{"formula": "Ba2PbZr3O9", "sg": "C2", "case": "+3.6% biaxial strain in the (100) plane", "xc": "r²SCAN", "calculated smallest direct gap [eV]": 4.038}
{"formula": "Mg2AgAuS4", "sg": "Cmmm", "xc": "HSE06", "calculated smallest direct gap [eV]": 1.194}
{"formula": "Ba3Mg4Zn2Sb6", "sg": "P31m", "case": "-2.4% uniaxial strain along [11-20], other dimensions held", "xc": "HSE06", "calculated smallest direct gap [eV]": 1.271, "hole mass (harmonic mean over directions) [m_e]": 0.215, "energy relative to the unstrained cell [meV/atom]": 4.654, "uniaxial stress, positive in tension [GPa]": -1.982}
{"formula": "TeAsBr", "sg": "C2/m", "xc": "LDA", "calculated smallest direct gap [eV]": 0.722}
{"formula": "fcc Ar", "sg": "Fm-3m", "case": "under an applied pressure of 8 GPa", "xc": "B1WC", "calculated smallest direct gap [eV]": 10.94, "observed": "Ar (solid, Fm-3m) at ambient pressure: band gap = 14.17 eV (exciton absorption spectrum)"}
{"formula": "Zn6S4SeTe", "sg": "P3m1", "xc": "r²SCAN", "calculated smallest direct gap [eV]": 0.741}
{"formula": "CO2", "sg": "Cmce", "xc": "r²SCAN", "calculated smallest direct gap [eV]": 7.793}
{"formula": "BaMgAg2V2O8", "sg": "P-3", "case": "ε_[0001] = +1.6%, uniaxial", "xc": "HSE06", "calculated smallest direct gap [eV]": 4.636}
{"formula": "B5AlN4P2", "sg": "R3", "case": "under biaxial strain of +1% in the (0001) plane", "xc": "AM05", "calculated smallest direct gap [eV]": 2.454}
{"formula": "C2H6Cl5SeTa", "sg": "Cmc21", "case": "+2.25% shear strain between [001] and [100]", "xc": "PBE0", "remark": "doubtful: the cell may not be fully relaxed", "calculated smallest direct gap [eV]": 3.977}
{"formula": "KRhSe2", "sg": "R-3m", "case": "ε_[0001] = +2%, uniaxial", "xc": "BLYP", "calculated smallest direct gap [eV]": 1.007}
{"formula": "Li8SnGeO8", "sg": "Amm2", "case": "strained +4.5% in shear between [010] and [001]", "xc": "DD-RSH-CAM", "calculated smallest direct gap [eV]": 7.119, "median energy of the optical transitions [eV]": 13.99}
{"formula": "CdSiP2", "sg": "I-42d", "case": "-1.6% uniaxial strain along [110]", "xc": "r2SCAN0+SOC", "calculated smallest direct gap [eV]": 2.870, "observed": "unstrained CdSiP2 (chalcopyrite, I-42d): smallest direct gap = 2.71 eV (90 K, thermoreflectance)"}
{"formula": "GeC", "sg": "P63/mmc", "case": "-3.6% uniaxial strain along [0001], other dimensions held", "xc": "TASK", "calculated smallest direct gap [eV]": 0.820}
{"formula": "Cu2ZnSiTe2Se2", "sg": "Fmm2", "case": "under an applied pressure of 8 GPa", "xc": "LDA", "calculated smallest direct gap [eV]": 0.450}
{"formula": "ordered Al0.25In0.75Br3", "sg": "C2", "case": "under biaxial strain of +1.6% in the (100) plane", "xc": "GAM", "calculated smallest direct gap [eV]": 2.683}